Computed values

Calculations on LiOH (No. 129) (+1.5% uniaxial deformation along [100]) with PBE+D3(BJ) (remark: doubtful) yield a d$_{min}$(H–first shell) of 0.970 Å and a longest H–X distance (X = first-shell neighbor) of 0.970 Å.

Calculations on H2YGaO4 (Pm) with PBE yield a d$_{min}$(H–first shell) of 1.013 Å and a longest H–X distance (X = first-shell neighbor) of 1.022 Å.

Calculations on portlandite CaH$_{2}$O$_{2}$ ((0001) biaxial strain, ε = +4.5%) with PBE+D3(BJ) (remark: doubtful) yield a d$_{min}$(H–first shell) of 0.974 Å and a longest H–X distance (X = first-shell neighbor) of 0.974 Å.

With PBEsol, we obtain for H$_{2}$CdGeO$_{4}$ (No. 6) a d$_{min}$(H–first shell) of 1.059 Å and a longest H–X distance (X = first-shell neighbor) of 1.105 Å.